When the reaction O-H* + GeCl4 + NMe3 → O-GeCl3* + NMe3·HCl (first ligand exchange) on low-cristobalite SiO₂(101) carrying 4.9 single (Q³) SiOH groups per 100 Å² (slab area 1.63 nm² per cell) is calculated with RPBE//r²SCAN+rVV10 (remark: r2SCAN+rVV10 missed its lab check on barriers), the activation energy Ea measured from the adsorbed state is 1.00 eV, the ΔE‡ relative to separated reactants is 0.99 eV, the reverse barrier, largest rise from a minimum to a saddle is 1.29 eV and the overall Ea (max. rise from any state to a later state, incl. desorption) is 1.00 eV. When the reaction N-H* + Ti(C5Me5)(OMe)3 → N-Ti(C5Me5)(OMe)2* + MeOH (first ligand exchange) on (0001) surface of β-Si₃N₄ covered with NH₂ (6.0 nm⁻²) and NH (6.0 nm⁻²) (slab area 1.50 nm² per cell) is calculated with HSE06-D3(BJ)//r²SCAN+rVV10 with a ωB97M-V cluster correction (remark: r2SCAN+rVV10 missed its lab check on barriers), the activation energy Ea measured from the adsorbed state is 1.43 eV, the ΔE‡ relative to separated reactants is 0.45 eV, the activation barrier for the reverse reaction, starting from the adsorbed products is 0.95 eV and the overall Ea (max. rise from any state to a later state, incl. desorption) is 1.43 eV. We ran rev-vdW-DF2//r²SCAN+rVV10 on the etch step (*Ge)GeF3 + F(g) → *Ge• + GeF4(g) (F• breaking the last Ge-Ge back bond) on Ge(111), with one H on each top Ge atom (1.25 nm² cell) (remark: r2SCAN+rVV10 missed its lab check on barriers; a barrierless path may exist; a lower path may exist; any barrier to the etchant's arrival is left out; its electronic state is in doubt; no saddle was found; semilocal DFT tends to lower or remove radicals' barriers) and found that its Ea from the initial state of the path is 0.63 eV.